DFT results

crystal; space group; case; method; result; experiment
OsSb₂O₇; Pnna; -; r²SCAN+rVV10; "D_calc 8.01 g/cm^3; formation energy with respect to competing phases 89 meV/atom; cohesive energy 4.71 eV per atom; DOS at the Fermi level 0.09 per eV per atom"; -
LiMgTiSbO₆; R3; -; r²SCAN+U; "shear modulus 71 GPa; Young's modulus of elasticity 180 GPa"; -
Th₃OsH₄O₄; P4/mmm; -; r²SCAN+rVV10; "D_calc 11.09 g/cm^3; formation energy with respect to competing phases 58 meV/atom; cohesive energy 6.34 eV per atom; DOS at the Fermi level 0.12 per eV per atom"; -
LaCr₃; R3̄m; -; DFT-r2SCAN; "D_calc 5.88 g/cm^3; formation energy with respect to competing phases 68 meV/atom; cohesive energy 3.53 eV per atom; DOS at the Fermi level 0.44 per eV per atom"; -
(112̄3) Pm₃Sc₃Tl₂C₂ surface; R3̄m; -; DFT-r2SCAN; specific surface energy 1.35 J m⁻²; -
Mg₈CuAs₆; P31m; -; DFT-r2SCAN; net magnetic moment μ 0.00 Bohr magnetons per atom; -
La₃As₄; Fdd2; -; r²SCAN+rVV10; formation enthalpy -1.45 eV per atom; -
Ti₂TaMn₃Ge₃; Amm2; -; DFT-r2SCAN; formation enthalpy -0.51 eV per atom; -
CaMnO(SeO₃); P1̄; -; r²SCAN+U; "largest site-resolved magnetic moment 4.10 μ_B; μ0M 0.00 T; magnetic energy difference ΔE = E_other − EFM (lowest-energy other order) -90 meV per magnetic atom"; -
Si3As2Se3; P-1; -; r²SCAN+rVV10; formation enthalpy -0.30 eV per atom; -
SrCa₂BiN₃; I4̄2m; -; DFT-r2SCAN; formation enthalpy -0.74 eV per atom; -
Sc₂SnSe₅; Cm; -; r²SCAN+rVV10; "D_calc 5.01 g/cm^3; formation energy with respect to competing phases 141 meV/atom; cohesive energy 4.44 eV per atom"; -
Cu₃NiO₅; C2/c; -; DFT-HSE06; average volume per atom 10.4 Å³ per atom; -
Ba₂Ga₄Ge₁₃; Fd3̄m; nonmagnetic calculation; DFT-r2SCAN; formation enthalpy -0.25 eV per atom; -
Pt2CrO7; P21; -; r²SCAN+rVV10; average volume per atom 13.2 Å³ per atom; -
indium(III) sulfide; P3m1; nonmagnetic calculation; r²SCAN+rVV10; formation enthalpy -0.73 eV per atom; In2S3 (I41/amd): formation enthalpy -82.8 kcal/mol (Knudsen mass spectrometry)